gaseous SnMe2F, name: fluorodimethyltin / G0W0@ωB97X-D3(BJ)//ωB97X-D3(BJ) (remark: not checked against measurements) / binding energy of the occupied level numbered 1 from the HOMO, degenerate sets counted once: 8.3 eV / binding energy of the occupied level numbered 2 from the HOMO, degenerate sets counted once: 10.3 eV / binding energy of the occupied level numbered 3 from the HOMO, degenerate sets counted once: 10.8 eV / binding energy of the occupied level numbered 4 from the HOMO, degenerate sets counted once: 12.6 eV / binding energy of the occupied level numbered 5 from the HOMO, degenerate sets counted once: 13.0 eV / binding energy of the occupied level numbered 6 from the HOMO, degenerate sets counted once: 13.3 eV
CH<sub>2</sub>C(N)NC* fragmentation step giving CH<sub>2</sub>CN* + CN* on a RuAl(110) slab with an Al/Ru mixed termination / RPBE//rev-vdW-DF2 (remark: not checked against measurements) / energy change of the surface reaction, each species adsorbed on its own: -0.01 eV
N on O's site near the interface of amorphous HfO2 on amorphous In3GaZn2O8, 6.4 Å into the amorphous In3GaZn2O8 from interface 1, at a site bonded to 1 Ga + 2 In + 1 Zn / HISS (remark: one site in one model; includes a wider rearrangement of the stack; not converged with the cell's size; its depth differs with its charge; the same calculation in HSE06 missed its lab check) / U_eff = E(q+1) + E(q−1) − 2E(q) at q = +4: 0.61 eV / U_eff = E(q+1) + E(q−1) − 2E(q) at q = +3: -0.33 eV
diamond (carbon), defect pair of a N substitutional and an Al substitutional, q = -1, S = 1/2, approximate Cs symmetry / PBEsol on HSE06 geometries / net spin magnetization summed over all Al sites: 0.00 electrons / net spin magnetization summed over all C sites: 0.80 electrons / net spin magnetization summed over all N sites: 0.20 electrons
cubic Cu (copper) (Fm-3m), random substitution of copper by indium, concentration of 25.0 per 100 host sites / DFT-PBEsol (remark: the lattice partly rebuilt itself on relaxing; a cell changed shape, which a film might not allow) / closest In···In contact: 2.80 Å / minimum interatomic distance r<sub>min</sub> for In-Cu pairs: 2.48 Å / closest Cu···Cu contact: 2.35 Å
a Si dangling bond (backed by two Si and one O) with As in place of the Si near the interface of SiO2 on Si0.75Ge0.25(001) strained to Si, 0.8 Å into the Si0.75Ge0.25 from interface 2 / HISS (remark: one site in one model; one charge is only metastable; the same calculation in HSE06 missed its lab check) / ε(0/-1) − E<sub>VBM</sub>, Si<sub>0.75</sub>Ge<sub>0.25</sub>: 2.33 eV / ε(0/-2) − E<sub>VBM</sub>, Si<sub>0.75</sub>Ge<sub>0.25</sub>: 2.00 eV / ε(-1/-2) − E<sub>VBM</sub>, Si<sub>0.75</sub>Ge<sub>0.25</sub>: 1.67 eV
cubic RuSi (ruthenium monosilicide) (Pm-3m), Cd dopant on a Ru site, Δμ<sub>i</sub> ≤ 0 and vacancy E<sub>f</sub> ≥ 0 as the only bounds on the rich limits, no limits from other compounds / optB86b-vdW on r2SCAN geometries (remark: not checked against measurements; may not be converged with the cell's size) / defect formation energy of dissolved Cd, Ru-rich chemical potentials, bulk Cd reference: 4.01 eV / defect formation energy of dissolved Cd, Si-rich chemical potentials, bulk Cd reference: 3.40 eV
clean MgO(100) surface, C atom (bonded to 3 H and C; one of 4 alike) of intact adsorbed SiH2(NEt2)2, at a coverage of 0.57/nm² / r2SCAN ΔSCF on r2SCAN+rVV10 geometries (remark: not checked against measurements) / core-level C 1s binding-energy shift relative to C bonded to 3 H and C in gaseous SiH2(NEt2)2: -0.72 eV / initial-state part of the C 1s shift (relative to C bonded to 3 H and C in gaseous SiH2(NEt2)2): -0.02 eV / final-state (screening) part of the C 1s shift (relative to C bonded to 3 H and C in gaseous SiH2(NEt2)2): -0.70 eV